Compound & Symmetry & Functional & Remark & net magnetic moment μ [μB/atom] \\
\hline
orthorhombic praseodymium chromium boride PrCrB4 & Pbam & r2SCAN & 4f moments left out & 0.0 \\
cubic Hf3SiO8 & P-43m & r2SCAN & - & 0.0 \\
Cu2HgSiSeS3 & Cm & r2SCAN & - & 0.0 \\
MgB2O4 & C2/c & r2SCAN & - & 0.0 \\
cubic ordered Mg0.75Hg0.25Te & P-43m & HSE06 & - & 0.0 \\
Zr5Sn3P & P63/mcm & r2SCAN & - & 0.0 \\
tetragonal Cu2BeGeS4 & I-42m & r²SCANh & - & 0.0 \\
rhombohedral iron cobalt germanide Fe2Co2Ge & R-3m & r2SCAN & - & 1.6 \\